First-principles data

compound; symmetry; system; method; ⁶⁹Ga quadrupole coupling constant [MHz]; atomic spin population (Voronoi partitioning) [electrons]
wurtzite GaN; -; Fe_Ga–Li_Ga center, charge -2, spin 5/2, about Cs symmetry, nucleus: Ga with 4 N at 1.93 to 1.96 Å, 3.18 Å from the atom with the most spin, mean of 2 alike; r²SCAN on HSE06 geometries; -6.33; 0.009
β-Ga2O3; C2/m; Mo on Ga's site, charge +2, spin 1/2, on the Ga site with 6 O at a mean 2.00 Å, about Cs symmetry, nucleus: Ga with 4 O at 1.81 to 1.89 Å, 3.37 Å from the atom with the most spin, mean of 2 alike; PBEsol on HSE06 geometries; 25.4; 0.009